## Zr₂Ta₂SeSTe₆ [P3m1, #156], (2,2) superlattice
r²SCAN+D3(BJ) results
mass per unit volume: 7.229 g/cc
mean nearest-neighbor separation: 2.754 angstrom
unit-cell edge length a: 3.772 angstrom
lattice parameter c: 52.98 angstrom
avg. distance from Se to its 3 NNs: 2.667 angstrom
avg. distance from S to its 3 NNs: 2.553 angstrom

## GdLuO₃ [P3m1, #156], (1,1) superlattice
GGA-PBEsol results
formation energy: -3.56 eV/atom

## TiPd₂Al [P6₃/mmc, #194]
r²SCAN results
cell volume per atom: 15.8 Å^3/atom

## chalcopyrite CuBS₂
DFT-LDA results
cell volume per atom: 13.4 Å^3/atom

## Pd2Pt2NiCu3 [P4mm], 1 + 1 superlattice
r²SCAN results
theoretical VBM–CBM gap: 0.00 eV

## bct elemental tin [I4/mmm, #139]
DFT-LDA results
near-Fermi-level density of states (DOS, window half-width ≈ 0.4 eV): 0.540 states/eV per atom

## Hf₂V₂FeRuNi₂ [Pmm2, #25], (1,1) superlattice
r²SCAN results
formation energy: -0.21 eV/atom

## MnP-type IrSi [Pnma]
DFT-LDA results
near-Fermi-level density of states (DOS, window half-width ≈ 0.4 eV): 0.408 states/eV per atom

## PdCu₃ [I4/mmm, #139]
r²SCAN+SOC results
formation energy: -0.09 eV/atom

## SrMg₂Au [Cmcm, #63]
BEEF-vdW results
near-Fermi-level density of states (DOS, window half-width ≈ 0.4 eV): 0.541 states/eV per atom

## Ca₆SnGeO₂ [P4/mmm, #123], (1,1) superlattice
GGA-PBEsol results
theoretical VBM–CBM gap: 0.00 eV

## PdSn₄ [Ccce, #68]
GGA-PBEsol results
theoretical VBM–CBM gap: 0.00 eV

## Rb₂K₂AgAuP₂ [C2, #5], (1,1) superlattice
r²SCAN results
cell volume per atom: 29.6 Å^3/atom

## YAgSi [P6₃/mmc, #194]
r²SCAN results
near-Fermi-level density of states (DOS, window half-width ≈ 0.4 eV): 0.354 states/eV per atom

## Cu₄SnGeS₂Te₄ [Pmn2₁, #31], (2,2) superlattice
DFT-LDA results
remark: doubtful: it includes the strain energy of another functional's geometry
formation energy: -0.16 eV/atom

## beta-cristobalite-type germanium oxide [I-42d, #122]
r²SCAN results
remark: doubtful: two programs disagree under PBEsol
m_h* (harmonic average over directions): 2.775 m₀